First-principles data

r2SCAN meta-GGA gives tetragonal ZrMoSi in I4/mmm an electronic DOS in a window of about ±0.2 eV centered on the Fermi energy of 0.487 states/eV per atom and a relative total energy (Pnma phase taken as zero) of 82.93 meV per atom.
r2SCAN+D3(BJ) predicts that orthorhombic B3N2As in Fmm2 has an electronic DOS in a window of about ±0.2 eV centered on the Fermi energy of 0.103 states/eV per atom.
DFT (PBEsol) gives orthorhombic LaAuSbBi in Pmm2 (uniaxial [001] strain of -2%) an electronic DOS in a window of about ±0.2 eV centered on the Fermi energy of 0.368 states/eV per atom, a strain energy of 1.630 meV per atom and a σ (uniaxial, tension positive) of -0.974 GPa.
DFT (PBEsol) predicts that Sr4AgCu3 in Pmm2 (-1% uniaxial strain along [100]) has an electronic DOS in a window of about ±0.2 eV centered on the Fermi energy of 0.555 states/eV per atom, a strain energy of 0.269 meV per atom and a σ (uniaxial, tension positive) of -0.290 GPa.
r2SCAN meta-GGA gives L12 FePt3 (external pressure of 7.5 GPa) (remark: not the ground state) an electronic DOS in a window of about ±0.2 eV centered on the Fermi energy of 0.751 states/eV per atom, a ⟨vF⟩ of 4.267 10⁵ m/s, a spin polarization near EF of -26.64 % and a maximum local spin moment of 3.477 μ_B. Measurements on FePt3 (Cu3Au type, Pm-3m) at ambient pressure find an ordered moment of 3.3 μB (for Fe, atomically ordered, neutron diffraction).
DFT (PBEsol) gives orthorhombic In2Al2NAs3 in Pmm2 (uniaxial [001] strain of -2%) an electronic DOS in a window of about ±0.2 eV centered on the Fermi energy of 0.028 states/eV per atom, a strain energy of 1.340 meV per atom and a σ (uniaxial, tension positive) of -0.964 GPa.
DFT (PBEsol) gives CsTiI3 in P63/mmc (+2% biaxial strain in the (10-10) plane, other dimensions held) an electronic DOS in a window of about ±0.2 eV centered on the Fermi energy of 0.890 states/eV per atom, a spin polarization near EF of 83.80 %, a maximum local spin moment of 1.070 μ_B, a strain energy of 3.608 meV per atom and a mean in-plane normal stress in the tension-positive convention of 0.656 GPa.
r2SCAN meta-GGA gives Hf6InBi in Pm-3 an electronic DOS in a window of about ±0.2 eV centered on the Fermi energy of 1.111 states/eV per atom.
r2SCAN+SOC gives Y2Pt2In in P4/mbm (+3% biaxial strain in the (001) plane) (remark: doubtful) an electronic DOS in a window of about ±0.2 eV centered on the Fermi energy of 0.471 states/eV per atom.
optPBE-vdW gives orthorhombic MgTiPt4Ga2 in Amm2 (lattice fixed to that of MgScPt4Ga2) an electronic DOS in a window of about ±0.2 eV centered on the Fermi energy of 0.386 states/eV per atom.
LAK predicts that Mo2Au in I4/mmm (at 5 GPa) has an electronic DOS in a window of about ±0.2 eV centered on the Fermi energy of 0.633 states/eV per atom and a ⟨vF⟩ of 5.898 10⁵ m/s.
DFT (PBEsol) gives cubic Cd3PbSe4 in Pm-3m an electronic DOS in a window of about ±0.2 eV centered on the Fermi energy of 0.151 states/eV per atom, an isotropic shear modulus μ (Hill approximation) of 28.58 GPa, an aggregate Young's modulus Y (VRH) of 74.82 GPa, a C11 of 120.2 GPa, a C12 of 37.89 GPa and a C44 of 22.30 GPa.
MS0 gives tetragonal Nb3MoRu2 in P4/mmm (uniaxial [001] strain of +1.5%) (remark: doubtful: the k-mesh, or the interpolation on it, may be too coarse) an electronic DOS in a window of about ±0.2 eV centered on the Fermi energy of 0.698 states/eV per atom.
r2SCAN meta-GGA predicts that hexagonal HfTiGe in P-62m (uniaxial [11-20] strain of -1%) has an electronic DOS in a window of about ±0.2 eV centered on the Fermi energy of 0.496 states/eV per atom, a strain energy of 1.271 meV per atom and a σ (uniaxial, tension positive) of -2.174 GPa.
r2SCAN meta-GGA predicts that cubic Y3SiN in Pm-3m has an electronic DOS in a window of about ±0.2 eV centered on the Fermi energy of 0.531 states/eV per atom, an isotropic shear modulus μ (Hill approximation) of 68.32 GPa, an aggregate Young's modulus Y (VRH) of 167.2 GPa, a C11 of 213.1 GPa, a C12 of 44.92 GPa and a C44 of 59.44 GPa.
PBEsol+D3 predicts that orthorhombic InHgO in Cmme has an electronic DOS in a window of about ±0.2 eV centered on the Fermi energy of 0.344 states/eV per atom.
DFT (PBEsol) predicts that Y2Ga2Ge2N in I4/mmm has an electronic DOS in a window of about ±0.2 eV centered on the Fermi energy of 0.404 states/eV per atom.
DFT (PBEsol) predicts that orthorhombic Mo3CoPt2Ni2 in Pmmm has an electronic DOS in a window of about ±0.2 eV centered on the Fermi energy of 1.082 states/eV per atom, a spin polarization near EF of 0.05 % and a maximum local spin moment of 0.233 μ_B.
r2SCAN meta-GGA gives trigonal PtCo5Ni4 in P3m1 an electronic DOS in a window of about ±0.2 eV centered on the Fermi energy of 0.895 states/eV per atom, a spin polarization near EF of -68.56 % and a maximum local spin moment of 2.026 μ_B.
OFR2 gives monoclinic Sc4SbTe4 in C2/m an electronic DOS in a window of about ±0.2 eV centered on the Fermi energy of 0.338 states/eV per atom.
DFT (PBEsol) gives Y2Ag5Si2 in P4/mmm (on the lattice of Y2Pd5Si2) an electronic DOS in a window of about ±0.2 eV centered on the Fermi energy of 0.491 states/eV per atom.
r2SCAN meta-GGA predicts that orthorhombic Pd4AgGa in Cmmm has an electronic DOS in a window of about ±0.2 eV centered on the Fermi energy of 0.331 states/eV per atom.
OFR2 predicts that tetragonal NbW7 in P4/mmm (external pressure of 8 GPa) has an electronic DOS in a window of about ±0.2 eV centered on the Fermi energy of 0.364 states/eV per atom.
DFT (PBEsol) gives trigonal Ru2Pt7 in P-31m an electronic DOS in a window of about ±0.2 eV centered on the Fermi energy of 1.460 states/eV per atom, an isotropic shear modulus μ (Hill approximation) of 107.4 GPa, an aggregate Young's modulus Y (VRH) of 287.9 GPa, a C11 of 447.2 GPa, a C12 of 243.1 GPa and a C13 of 209.9 GPa.
r2SCAN meta-GGA predicts that La2FeTiSe6 in Fm-3m has an electronic DOS in a window of about ±0.2 eV centered on the Fermi energy of 0.455 states/eV per atom and a spin polarization near EF of -58.46 %.
MS1 predicts that tetragonal CrFe5Al2 in I4/mmm (uniaxial [001] strain of -2.4%) has an electronic DOS in a window of about ±0.2 eV centered on the Fermi energy of 0.385 states/eV per atom, a spin polarization near EF of 75.78 % and a maximum local spin moment of 2.497 μ_B.
HSE06 hybrid DFT predicts that Sc8Si in I4/mmm has an electronic DOS in a window of about ±0.2 eV centered on the Fermi energy of 1.250 states/eV per atom.
TM gives orthorhombic Sc4P3S in Cmmm ((100) biaxial strain, ε = -1.6%) an electronic DOS in a window of about ±0.2 eV centered on the Fermi energy of 0.210 states/eV per atom.
DFT-LDA predicts that tetragonal LaMnSiN in P4/nmm (uniaxial [001] strain of -2.4%) has an electronic DOS in a window of about ±0.2 eV centered on the Fermi energy of 0.422 states/eV per atom, a spin polarization near EF of 28.15 %, a maximum local spin moment of 1.231 μ_B, a MAE per atom (> 0 for easy axis) of 0.031 meV per atom, a K_MCA (> 0 for an easy axis) of 0.342 MJ/m³ and an orbital moment m_orb of the most strongly magnetic element of 0.038 μ_B.
vdW-DF-cx predicts that tetragonal FePd3Ni4 in I4/mmm has an electronic DOS in a window of about ±0.2 eV centered on the Fermi energy of 0.985 states/eV per atom, a spin polarization near EF of -62.65 % and a maximum local spin moment of 3.008 μ_B.
r2SCAN meta-GGA gives tetragonal TiTa2Mo5 in I4/mmm (uniaxial [110] strain of -0.8%) an electronic DOS in a window of about ±0.2 eV centered on the Fermi energy of 0.763 states/eV per atom, a strain energy of 0.481 meV per atom and a σ (uniaxial, tension positive) of -1.308 GPa.
TASK predicts that WSe2 in P21/m (remark: doubtful) has an electronic DOS in a window of about ±0.2 eV centered on the Fermi energy of 0.117 states/eV per atom.